Calculated properties

Hf$_{2}$Se$_{3}$ (C2/m, #12) (cell parameters taken from Hf$_{2}$S$_{3}$) was studied in DFT (PBEsol), where its DOS near E$_{F}$ (about ±0.2 eV) equals 0.384 states/eV per atom, its G$_{VRH}$ equals 65.19 GPa, its VRH Young's modulus equals 168.3 GPa, its Hill-averaged Poisson ratio equals 0.291, its polycrystalline longitudinal sound velocity equals 4.619 km/s and its transverse sound velocity v$_{t}$ of the polycrystalline aggregate equals 2.509 km/s. Within r2SCAN+SOC, Sc$_{3}$TiO (Pm$\bar{3}$m, #221) (remark: not the ground state) is found to have a DOS near E$_{F}$ (about ±0.2 eV) of 0.868 states/eV per atom and a magnitude of the largest atomic orbital magnetic moment of 0.016 μ_B.